* Ag2FeNpO6 (C2/m): r²SCAN+U minimum iron–oxygen bond distance d_min 2.01 Å, minimum neptunium–oxygen bond distance d_min 2.03 Å, minimum silver–oxygen bond distance d_min 2.30 Å